DFT results

Formula  Symmetry  System  Theory  Remark  Result
the gas-phase dissociative ionization e⁻ + VOBr3 → VBr3⁺ + O + 2 e⁻  -  -  r²SCAN-D4//ωB97X-D3(BJ)  not checked against measurements  thermochemical threshold E_th(0 K) 14.67 eV
bare TiN(100)  -  RuO4 adsorbed on a full inhibitor layer of ethanethiol (bound by EtSH → C2H5S* + ½ H2; 5.0 per nm²), less one molecule per cell,, 1.78 nm² cell  transition-state theory on rev-vdW-DF2//r²SCAN+rVV10  not checked against measurements; with estimated vibrations  activation energy of non-dissociative desorption at 250 °C (Arrhenius) 5.62 eV; log10 of the rate constant for non-dissociative desorption in s⁻¹ at 150 °C -49.1; log10 of the rate constant for non-dissociative desorption in s⁻¹ at 250 °C -36.3; log10 of the rate constant for non-dissociative desorption in s⁻¹ at 350 °C -27.6
bond scission HCOOH(a) → CHOH(a) + O(a) on Ru(0001) with an ethylbenzene adlayer of 1.3 molecules/nm²  -  1.59 nm² cell, PhEt: ethylbenzene  RPBE//rev-vdW-DF2  not checked against measurements; an adsorbed state may be short-lived  reaction energy at infinite separation of the adsorbed species 0.03 eV
dissociative attachment process e + GaH₃(PH₃) → H + GaH₂(PH₃)⁻ in the gas phase  -  -  ωB97M-V//ωB97X-D3(BJ)  not checked against measurements  thermochemical threshold E_th(0 K) 2.44 eV
Al at the Σ11 (332)[11̄0] STGB in fcc Cu  -  solute in place of Cu, solute density per area 3.34 nm⁻²  r²SCAN + Landauer transport  this method missed its lab check on pure metals' clean boundaries; may not be converged  Δγ_GB (specific resistance change from the clean GB) 0.033 fΩ m²; area-specific resistance 0.215 fΩ m²; mean electron reflectance 19.4 %; ballistic Landauer conductance per unit area 0.9042 ×10¹⁵ S/m²
reduced-density amorphous InGaZnO₄ (ρ = 4.75 g cm⁻³)  -  Zn atom (bonded to 4 O; 3.54 Å from the defect) at an O vacancy (charge 0; the missing O was bonded to 1 In and 3 Zn; nearest metals Zn at 1.6 Å, In at 1.6 Å, Zn at 2.3 Å, Zn at 3.0 Å and Zn at 3.1 Å)  HSE06 on r²SCAN geometries  such values missed their lab check; a learned potential made the glass; includes a lasting rearrangement of the glass; the sign means little, as η is near 1  QCC C_Q for Zn-67 -23.8 MHz
elementary step MoOBr* + * → MoO* + Br* on Mo(321)  -  -  harmonic transition-state theory on RPBE//rev-vdW-DF2  -  log10 of the forward rate coefficient in s⁻¹ at 200 °C 12.0; log10 of the forward rate coefficient in s⁻¹ at 300 °C 12.1; log10 of the forward rate coefficient in s⁻¹ at 400 °C 12.1; common logarithm of the rate constant of the back reaction in s⁻¹ per site, at 300 °C and unit coverages 8.0
gas-phase reaction PCl2(NH2) → PCl2 + NH2  -  -  PBE0-D3(BJ)  not checked against measurements  bond dissociation enthalpy (BDE) at 298 K 329.3 kJ/mol; reaction entropy ΔS_r (298 K, 1 bar) 156 J/(mol K)
isolated neutral Rb–Rb atom pair  -  lowest-lying state found, measured from the free-atom dissociation limit  scalar-relativistic LDA  not checked against measurements  interaction energy at a separation of 0.7 Å 685.7 eV; interaction energy at a separation of 0.8 Å 432.5 eV; interaction energy at a separation of 0.9 Å 287.2 eV; interaction energy at a separation of 1 Å 196.1 eV; interaction energy at a separation of 1.1 Å 136.0 eV; interaction energy at a separation of 1.2 Å 96.12 eV
BN  F4̄3m  N-site vacancy, global-minimum configuration found for each charge state  r2SCAN  not checked against measurements  relaxation volume of the defect with charge 0 -1.1 Å³; biaxial strain coefficient of the defect formation energy ((001) plane, tensile positive), lowest value over all orientations, charge state 0 -30 meV/%; biaxial strain coefficient of the defect formation energy ((001) plane, tensile positive), highest value over all orientations, charge state 0 193 meV/%; rate of change of the formation energy with uniaxial-stress tensile strain along [110], q = 0, lowest value over orientations -15 meV/%; strain derivative of the defect formation energy for uniaxial stress along [110] (tensile strain positive), charge state 0, maximum over defect orientations 97 meV/%
Hf₀.₅Zr₀.₅O₂ in the orthorhombic Pbcn structure with 3.12% Y and 3.12% Ta substitution on the cation sublattice  -  relaxed lattice parameters and positions (zero stress), one Hf₁₅Zr₁₅YTaO₆₄ SQS, no configurational averaging  HSE06 on r²SCAN+rVV10 geometries  not checked against measurements  ΔE relative to the polar Pca2_1 phase 14.8 meV per formula unit
short-circuited Au/o-Hf₀.₅Zr₀.₅O₂/Au heterostructure (polar Pca2_1 phase, all layers (111)-oriented)  -  6 cation planes thick, ordered alloy, fcc Au strained to fit the film, abrupt single-domain model, polarization counted from cubic fluorite, at the interface that the polarization points toward  r²SCAN+rVV10  not checked against measurements; the electrode is strained by up to 7.2%; an electrode reconstructed  number of contacts from film Hf to electrode Au, normalized by interface area 6.6 per nm²; shortest Hf(film)–Au(electrode) distance 3.12 Å; average Hf(film)–Au(electrode) contact distance 3.34 Å; number of contacts from film Zr to electrode Au, normalized by interface area 8.8 per nm²; shortest Zr(film)–Au(electrode) distance 3.16 Å; average Zr(film)–Au(electrode) contact distance 3.26 Å
gas-phase dissociation Mo(cod)(CO)2⁺ → Mo(CO)2⁺ + cod  -  cod: 1,5-cyclooctadiene  ωB97M-V//ωB97X-D3(BJ)  not checked against measurements; far from the other functionals  energy change on dissociation at 0 K 3.28 eV
splitting of Sn(OH)₃-OSn(OH)₃ (SnO₂ model cluster) at the Sn–O bond by H₂O₂ (its O–O bond remaining unbroken) under aqueous conditions  -  with 3 extra explicit water molecules and 1 M etchant, route where the new group first attaches to the metal  LC-ωPBE-D3(BJ)/SMD//B3LYP-D4  this method missed its lab check; the change with temperature is unreliable; the metal has fewer neighbors than in many solids, so may react far more easily than its film; the metal may hold too few waters; ωB97M-V's barriers on metals are below measured ones; forms with a further bridge, which can be much lower, were left out  log₁₀(k_TST/s⁻¹) per bond (80 °C, [etchant] = 1 M) 5.3
the gas-phase reaction AuCl(vtms) → AuCl + SiMe3(vinyl)  -  vtms: vinyltrimethylsilane  a collision-limit estimate on ωB97M-V//PBE0-D3(BJ)  not checked against measurements  log10 of an upper bound on the high-pressure rate constant in s⁻¹ at 200 °C -3.9; log10 of an upper bound on the high-pressure rate constant in s⁻¹ at 300 °C 0.0; log10 of an upper bound on the high-pressure rate constant in s⁻¹ at 400 °C 2.7
the reaction Al(CH3CH(CH2)CH3)2(CH3)* → Al(CH3CH(CH2)CH3)2* + CH3* on Al-terminated Al3Ta(110)  -  -  harmonic transition-state theory on r²SCAN+rVV10//rev-vdW-DF2  the same calculation in rev-vdW-DF2 missed its lab check on barriers; a bond is so stretched that an adsorbate may be little more than its pieces  log10 of the forward rate coefficient in s⁻¹ at 200 °C 7.9; log10 of the forward rate coefficient in s⁻¹ at 300 °C 8.8; log10 of the forward rate coefficient in s⁻¹ at 400 °C 9.4